1. Ca1 Ge1 In1 (C2/m): r2SCAN resistivity times mean free path along worst axis 57.3 ×10⁻¹⁶ Ω m²
2. Mn1 Pd1 Zr2 (P4/mmm): r2SCAN absorption of a small sphere in water (400 to 700 nm) 19 μm²/μm³, absorption of a small sphere in water (700 to 1350 nm) 5.2 μm²/μm³
3. Ag1 Ba1 S2 Sc1 Se1 (Cmcm): r2SCAN calculated least direct gap 1.50 eV
4. F6 K2 Tl1 Y1 (R3): r2SCAN electrons per atom (filled shells, Y 4d) 1.0, band centre from the valence band top (filled shells, Y 4d) -2.79 eV, electrons per atom (filled shells, F 2p) 5.7, band centre from the valence band top (filled shells, F 2p) -2.22 eV
5. Ba2 Ga1 Pt6 Si1 (R3̄m): r2SCAN electrons per atom (filled shells, Ba 5p) 6.0, band centre from the Fermi level (filled shells, Ba 5p) -13.60 eV, electrons per atom (filled shells, Pt 5d) 9.1, band centre from the Fermi level (filled shells, Pt 5d) -3.27 eV, electrons per atom (filled shells, Ga 4s) 1.3, band centre from the Fermi level (filled shells, Ga 4s) -7.39 eV
6. Zr2CuZn16 (R3m): r2SCAN mean Bader charge (Zr) 1.47 e, mean Bader charge (Cu) -0.29 e, mean Bader charge (Zn) -0.17 e
7. TiV2C2 (Immm): r2SCAN reflectance (450 nm) 47 %, reflectance (550 nm) 54 %, reflectance (633 nm) 52 %, reflectance (650 nm) 51 %
8. Ca1 In2 Sb1 (P4/mmm): r²SCAN+rVV10 colour CIELAB (L*) 88, colour CIELAB (a*) 1, colour CIELAB (b*) 4, colour CIELAB (C*) 4